interstitial H in amorphous In-Ga-Zn oxide (In:Ga:Zn = 3:1:1) (mean over samples) was studied in HSE06 (relaxed in HSE06) + transition-state theory with r2SCAN prefactors (remark: a learned potential made the glass; the activation energy is too high, to judge by measurements), where its log10 D (cm²/s) at 100 °C, EF at the CBM, with trapping in charge state -1 equals -18.0.